DFT results

pristine Cu(111) after an uptake of 6.1 I atoms nm⁻², recoil ejection of CuI from the surface, kick along the outward normal to the group CuI as a whole with ligands that it shared with its neighbours, which has 9 Cu-Cu and 2 I-Cu bonds to the surface and whose Cu lies 2.22 Å below the highest atom, 0.66 nm² cell at 0 K, one trajectory after a recoil of 5.973 eV by r²SCAN molecular dynamics -> local moment μ(CuI) (within atomic spheres, t = 187.26 fs) 0.00 μ_B, local moment μ(CuI) (within atomic spheres, t = 229.11 fs) 0.00 μ_B, local moment μ(CuI) (within atomic spheres, t = 264.98 fs) 0.00 μ_B, local moment μ(CuI) (within atomic spheres, t = 312.81 fs) 0.00 μ_B, local moment μ(CuI) (within atomic spheres, t = 366.62 fs) 0.00 μ_B, local moment μ(CuI) (within atomic spheres, t = 438.37 fs) 0.00 μ_B